## (2×1)-reconstructed Si(100) carrying one Cl on every dimer atom, etch step (*Si)2(*SiCl)Si• + BCl3(g) → (*Si)2(*SiCl)SiCl + BCl2(g) (the dangling bond taking Cl from BCl3), surface area of 1.18 nm² per cell
transition-state theory on HSE06-D3(BJ)//r²SCAN+rVV10 with a ωB97M-V cluster correction results
remark: r2SCAN+rVV10 missed its lab check on barriers; semilocal DFT tends to lower or remove radicals' barriers; the products lie above the transition state
log10 of the pseudo-first-order rate constant in s⁻¹ per free site, from the gas at 1 Torr and 25 °C: -14.2
log10 of the pseudo-first-order rate constant in s⁻¹ per free site, from the gas at 1 Torr and 250 °C: -7.0
log10 of the pseudo-first-order rate constant in s⁻¹ per free site, from the gas at 1 Torr and 600 °C: -3.0
log10 of the first-order rate constant in s⁻¹ for reaction of the adsorbed reactant at 25 °C: -8.6
log10 of the first-order rate constant in s⁻¹ for reaction of the adsorbed reactant at 250 °C: 0.6
log10 of the first-order rate constant in s⁻¹ for reaction of the adsorbed reactant at 600 °C: 5.4

## amorphous SiO2 with an OH coverage of 4.1 nm⁻², etch step (*O)2SiF(OH) + HCl(g) → (*O)2SiClF + H2O(g) (HCl replacing OH), Si site, starting bonds (Å): F 1.59, O 1.59, O 1.61, O 1.63, cell 1.45 nm²
transition-state theory on HSE06-D3(BJ)//r²SCAN+rVV10 results
remark: r2SCAN+rVV10 missed its lab check on barriers; one patch of a glass that a learned potential made; one site of one small amorphous model; the reference surface relaxed to a lower form; the surface is metastable, as it has a lower form
log10 of the pseudo-first-order rate constant in s⁻¹ per free site, from the gas at 1 Torr and 25 °C: -6.7
log10 of the pseudo-first-order rate constant in s⁻¹ per free site, from the gas at 1 Torr and 250 °C: -3.0
log10 of the pseudo-first-order rate constant in s⁻¹ per free site, from the gas at 1 Torr and 600 °C: -1.0
log10 of the first-order rate constant in s⁻¹ for reaction of the adsorbed reactant at 25 °C: -2.4
log10 of the first-order rate constant in s⁻¹ for reaction of the adsorbed reactant at 250 °C: 3.5
log10 of the first-order rate constant in s⁻¹ for reaction of the adsorbed reactant at 600 °C: 6.6

## amorphous Al2O3 (7.2 F nm⁻²), ligand transfer F* + SiCl3(CH3) → Cl* + SiFCl2(CH3), which hands Cl to a top Al atom (originally bonded to 2 O and 2 F), surface area of 1.11 nm² per cell
transition-state theory on r²SCAN+rVV10 results
remark: this method missed its lab check on barriers; one patch of a glass that a learned potential made; the barrier may be largely the molecule's release from another site; the surface is metastable, as it has a lower form
log10 of the pseudo-first-order rate constant in s⁻¹ per free site, from the gas at 1 Torr and 150 °C: -0.5
log10 of the pseudo-first-order rate constant in s⁻¹ per free site, from the gas at 1 Torr and 250 °C: -0.3
log10 of the pseudo-first-order rate constant in s⁻¹ per free site, from the gas at 1 Torr and 350 °C: -0.2
log10 of the first-order rate constant in s⁻¹ for reaction of the adsorbed reactant at 150 °C: 3.6
log10 of the first-order rate constant in s⁻¹ for reaction of the adsorbed reactant at 250 °C: 5.1
log10 of the first-order rate constant in s⁻¹ for reaction of the adsorbed reactant at 350 °C: 6.2

## β-Si3N4(0001) slab capped with 6.0 OH/nm² and 6.0 NH/nm², etch step (*N)2(*NH)Si(OH) + HF(g) → (*N)(*NH)SiF(OH) + *NH (HF breaking the Si-N back bond (to *N)), simulation cell of 1.50 nm²
transition-state theory on HSE06-D3(BJ)//r²SCAN+rVV10 results
remark: r2SCAN+rVV10 missed its lab check on barriers; the surface is metastable, as it has a lower form
common logarithm of the rate in s⁻¹ per empty site for crossing the barrier from the gas at 1 Torr and 25 °C: -12.6
common logarithm of the rate in s⁻¹ per empty site for crossing the barrier from the gas at 1 Torr and 250 °C: -6.3
common logarithm of the rate in s⁻¹ per empty site for crossing the barrier from the gas at 1 Torr and 600 °C: -2.8
base-10 logarithm of the first-order rate constant in s⁻¹ for reaction of the adsorbed reactant at 25 °C: -9.9
base-10 logarithm of the first-order rate constant in s⁻¹ for reaction of the adsorbed reactant at 250 °C: -0.5
base-10 logarithm of the first-order rate constant in s⁻¹ for reaction of the adsorbed reactant at 600 °C: 4.4

## Si0.5Ge0.5(100)-(2×1), with one H on each dimer atom, etch step (*Ge)2(*GeH)SiH + H2O(g) → (*Ge)2SiH(OH) + *GeH2 (H2O breaking the Si-Ge dimer bond), at a site where one Si atom starts bonded to H at 1.49, Ge at 2.38, Ge at 2.39, Ge at 2.44 Å, 1.22 nm² cell
transition-state theory on RPBE//r²SCAN+rVV10 results
remark: r2SCAN+rVV10 missed its lab check on barriers; one random arrangement of the alloy
log10 of the pseudo-first-order rate constant in s⁻¹ per free site, from the gas at 1 Torr and 25 °C: -20.2
log10 of the pseudo-first-order rate constant in s⁻¹ per free site, from the gas at 1 Torr and 250 °C: -10.4
log10 of the pseudo-first-order rate constant in s⁻¹ per free site, from the gas at 1 Torr and 600 °C: -5.0

## clean, fully strained Si0.75Ge0.25(001)-2×1, lattice-matched in plane to Si (strain −1.0%), reaction Si2H6(g) → Si2H5* + H* (dissociative adsorption) at the two atoms of one dimer (bare Si and bare Si), A = 2.36 nm² per surface cell
transition-state theory on RPBE//r²SCAN+rVV10 results
remark: r2SCAN+rVV10 missed its lab check on barriers; one random arrangement of the alloy
lg(r/s⁻¹) per free surface site, gas → TS, 1 Torr, 400 °C: -2.0
lg(r/s⁻¹) per free surface site, gas → TS, 1 Torr, 600 °C: -1.3
lg(r/s⁻¹) per free surface site, gas → TS, 1 Torr, 800 °C: -0.8
lg(r/s⁻¹) per free surface site, gas → TS, 1 Torr, 1000 °C: -0.4

## chlorine-terminated m-HfO2(-111) with a Cl surface density of 9.2 nm⁻², ligand transfer Cl* + Hhfac → hfac* + HCl, which hands hfac to a top Hf atom (originally bonded to 4 O and 3 Cl), surface area of 1.31 nm² per cell
transition-state theory on ωB97M-V//r²SCAN+rVV10 results
remark: r2SCAN+rVV10 missed its lab check on barriers; a lower path may exist; includes the strain of a crowded layer; the saddle may be that of another motion
log10 of the pseudo-first-order rate constant in s⁻¹ per free site, from the gas at 1 Torr and 150 °C: -10.0
log10 of the pseudo-first-order rate constant in s⁻¹ per free site, from the gas at 1 Torr and 250 °C: -8.1
log10 of the pseudo-first-order rate constant in s⁻¹ per free site, from the gas at 1 Torr and 350 °C: -6.8
log10 of the first-order rate constant in s⁻¹ for reaction of the adsorbed reactant at 150 °C: -3.6
log10 of the first-order rate constant in s⁻¹ for reaction of the adsorbed reactant at 250 °C: -0.5
log10 of the first-order rate constant in s⁻¹ for reaction of the adsorbed reactant at 350 °C: 1.6

## otherwise H-covered Si(001)-2×1, with one P atom just under the site, reaction Ge2H6(g) → GeH3* + GeH3* (dissociative adsorption) at the two atoms of one dimer (bare Si and bare Si), 2.36 nm² cell
transition-state theory on r²SCAN+rVV10 results
remark: this method missed its lab check on barriers; a lower path may exist
lg(r/s⁻¹) per free surface site, gas → TS, 1 Torr, 400 °C: 0.3
lg(r/s⁻¹) per free surface site, gas → TS, 1 Torr, 600 °C: 0.8
lg(r/s⁻¹) per free surface site, gas → TS, 1 Torr, 800 °C: 1.1
lg(r/s⁻¹) per free surface site, gas → TS, 1 Torr, 1000 °C: 1.4
log₁₀ of the first-order rate constant for reaction from the adsorbed state, in s⁻¹, at 400 °C: 8.3
log₁₀ of the first-order rate constant for reaction from the adsorbed state, in s⁻¹, at 600 °C: 9.3

## (2×1)-reconstructed Ge(100) carrying one Cl on every dimer atom, etch step Cl2(g) → Cl (on its neighbour Ge) + Cl (on the site's own Ge), with the surface's Ge-Ge (the named bond) parted (the first reaction of Cl2 near the Ge-Ge back bond of (*Ge)2GeCl2; once the site has reacted with 1 Cl2), surface area of 1.28 nm² per cell
transition-state theory on HSE06-D3(BJ)//r²SCAN+rVV10 results
remark: r2SCAN+rVV10 missed its lab check on barriers; another bond may react more easily; includes the strain of a crowded layer
log10 of the pseudo-first-order rate constant in s⁻¹ per free site, from the gas at 1 Torr and 25 °C: -4.0
log10 of the pseudo-first-order rate constant in s⁻¹ per free site, from the gas at 1 Torr and 250 °C: -1.1
log10 of the pseudo-first-order rate constant in s⁻¹ per free site, from the gas at 1 Torr and 600 °C: 0.5
log10 of the first-order rate constant in s⁻¹ for reaction of the adsorbed reactant at 25 °C: 1.9
log10 of the first-order rate constant in s⁻¹ for reaction of the adsorbed reactant at 250 °C: 6.1

## GaAs(110) with Ga-OH and As-H surface groups, one on each top Ga and As atom, reaction O-H* + MoO2Cl2 → O-MoO2Cl* + HCl (first ligand exchange), A = 1.35 nm² per surface cell
transition-state theory on rev-vdW-DF2//r²SCAN+rVV10 results
remark: r2SCAN+rVV10 missed its lab check on barriers; the products lie above the transition state
lg(r/s⁻¹) per free surface site, gas → TS, 1 Torr, 300 °C: 3.8
lg(r/s⁻¹) per free surface site, gas → TS, 1 Torr, 400 °C: 3.1
log₁₀ of the first-order rate constant for reaction from the adsorbed state, in s⁻¹, at 100 °C: 6.2
log₁₀ of the first-order rate constant for reaction from the adsorbed state, in s⁻¹, at 200 °C: 7.6
log₁₀ of the first-order rate constant for reaction from the adsorbed state, in s⁻¹, at 300 °C: 8.6
log₁₀ of the first-order rate constant for reaction from the adsorbed state, in s⁻¹, at 400 °C: 9.3

## otherwise H-capped (000-1) surface of the 4H polytype of SiC, reaction H(g) + F* → HF(g) (abstraction by a radical) at a surface C atom, an adjacent C capped with H, A_cell = 0.98 nm²
transition-state theory on HSE06-D3(BJ)//r²SCAN+rVV10 with a ωB97M-V cluster correction results
remark: r2SCAN+rVV10 missed its lab check on barriers
log_10 r for barrier crossing from the gas phase (r in s⁻¹ per unoccupied site, p = 1 Torr, T = 1100 °C): 3.3
log_10 r for barrier crossing from the gas phase (r in s⁻¹ per unoccupied site, p = 1 Torr, T = 1350 °C): 3.8
log_10 r for barrier crossing from the gas phase (r in s⁻¹ per unoccupied site, p = 1 Torr, T = 1600 °C): 4.1

## bare anatase TiO2 (101) slab, etch step CHF3(g) → CHF2 (on 1 O and 1 Ti) + F (on 1 Ti) (CHF3 breaking its C-F bond), surface area of 1.16 nm² per cell
transition-state theory on rev-vdW-DF2//r²SCAN+rVV10 results
remark: not checked against measurements
log10 of the pseudo-first-order rate constant in s⁻¹ per free site, from the gas at 1 Torr and 25 °C: -19.0
log10 of the pseudo-first-order rate constant in s⁻¹ per free site, from the gas at 1 Torr and 250 °C: -10.2
log10 of the pseudo-first-order rate constant in s⁻¹ per free site, from the gas at 1 Torr and 600 °C: -5.2
log10 of the first-order rate constant in s⁻¹ for reaction of the adsorbed reactant at 25 °C: -13.7
log10 of the first-order rate constant in s⁻¹ for reaction of the adsorbed reactant at 250 °C: -2.7
log10 of the first-order rate constant in s⁻¹ for reaction of the adsorbed reactant at 600 °C: 3.3